Calculated properties

NiRu (Pm-3m), on the lattice of NiMn; HSE06; mean density of states in a window of roughly ±0.2 eV centred on E_F 0.919 states/eV per atom; spin polarization near E_F -19.31 %; maximum local spin moment 0.775 Bohr magnetons